Computed values

Q: What does r2SCAN+U give for CrMnKF6 in P-31c, #163?
A: The field gradient Vzz (F) is 6.98 ×10²¹ V/m² and the field gradient's asymmetry (F) is 0.69.

Task: estimate the r2SCAN+rVV10 result for Fr2Li2P2S6 in C2/m.
Answer: field gradient Vzz (P) 0.95 ×10²¹ V/m² and field gradient's asymmetry (P) 0.27

Q: What does r2SCAN+rVV10 give for ordered RbBr0.625Cl0.375 in R-3m, #166?
A: The field gradient Vzz (Cl) is 0.28 ×10²¹ V/m², the field gradient's asymmetry (Cl) is 0.94, the quadrupole coupling size (Cl) is 0.543 MHz and the highest NQR line (Cl) is 0.309 MHz.

Q: What does r²SCAN give for BaMg3Ga2 in Immm?
A: The field gradient Vzz (Ba) is 7.96 ×10²¹ V/m², the field gradient's asymmetry (Ba) is 0.53, the quadrupole coupling size (Ba) is 45.4 MHz and the highest NQR line (Ba) is 23.7 MHz.

Q: What does r²SCAN give for Zn4Ag5Ba2 in C2/m, #12?
A: The field gradient Vzz (Ba) is 5.11 ×10²¹ V/m², the field gradient's asymmetry (Ba) is 0.42, the quadrupole coupling size (Ba) is 29.1 MHz and the highest NQR line (Ba) is 15.0 MHz.

Q: What does r²SCAN give for InAuZr6 in P4/mmm, #123?
A: The field gradient Vzz (In) is -0.76 ×10²¹ V/m², the field gradient's asymmetry (In) is 0.00, the quadrupole coupling size (In) is 14.2 MHz and the highest NQR line (In) is 2.36 MHz.

Task: estimate the r²SCAN result for VAlO4 in Pnc2, #30.
Answer: field gradient Vzz (Al) -0.49 ×10²¹ V/m², field gradient's asymmetry (Al) 0.64, quadrupole coupling size (Al) 1.74 MHz, highest NQR line (Al) 0.488 MHz, field gradient Vzz (V) 6.82 ×10²¹ V/m² and field gradient's asymmetry (V) 0.76

Task: estimate the r²SCAN result for CdGeAsP in I212121.
Answer: field gradient Vzz (Cd) 4.80 ×10²¹ V/m², field gradient's asymmetry (Cd) 0.70, field gradient Vzz (Ge) -0.25 ×10²¹ V/m², field gradient's asymmetry (Ge) 0.54, quadrupole coupling size (Ge) 1.17 MHz and highest NQR line (Ge) 0.190 MHz